Calculated properties

Q: What does r2SCAN meta-GGA give for Hg3S2Te (P3m1)?
A: The lowest optical phonon at the zone centre (negative if imaginary) is 14.33 cm⁻¹.

Q: What does DFT (PBEsol) give for ZnCd3As4O14 (No. 5)?
A: The static dielectric constant is 14.5.

Q: What does DFT (PBEsol) give for RuNiRh (No. 107)?
A: The density of states within about 0.2 eV of the Fermi level is 1.358 states/eV per atom, the mean Fermi velocity is 3.432 10⁵ m/s, the shear modulus (Hill average) is 148.9 GPa, the Young's modulus (Hill average) is 379.5 GPa, the elastic constant C11 is 501.2 GPa and the elastic constant C12 is 147.0 GPa.

Q: What does HSE06 hybrid DFT give for Cs3NaMoWO8 (No. 156) (+1% biaxial strain in (0001), no Poisson relaxation)?
A: The calculated band gap is 6.21 eV.

Task: estimate the optB88-vdW result for La3AsPSe (No. 15).
Answer: density of states within about 0.4 eV of the Fermi level 0.372 states/eV per atom

Task: estimate the DFT (PBEsol) result for PdIn2 (No. 140) (under biaxial strain of -0.8% in the (100) plane).
Answer: volume 19.9 Å³ per atom

Task: estimate the PET-OMAD-S (machine-learned potential) result for Al4N3P (No. 6) (under biaxial strain of +3% in the (001) plane).
Answer: lowest optical phonon at the zone centre (negative if imaginary) 164.6 cm⁻¹

Task: estimate the SCAN result for Na2CdSbH (No. 123).
Answer: density of states within about 0.2 eV of the Fermi level 0.139 states/eV per atom

Task: estimate the rVV10 result for ZrTiSe2Te2 (No. 156) (uniaxial strain ε = -1% along [11-20]) (remark: without LO-TO splitting).
Answer: highest zone-center phonon frequency 264 cm⁻¹

Q: What does PET-OMAD-S (machine-learned potential) give for hcp elemental ruthenium (remark: without LO-TO splitting)?
A: The highest zone-center phonon frequency is 254 cm⁻¹.

Task: estimate the r2SCAN meta-GGA result for RbCuC2 (P4/mmm).
Answer: static dielectric constant 6.6

Q: What does r2SCAN meta-GGA give for YSn (No. 63) (remark: without LO-TO splitting)?
A: The highest zone-center phonon frequency is 176 cm⁻¹.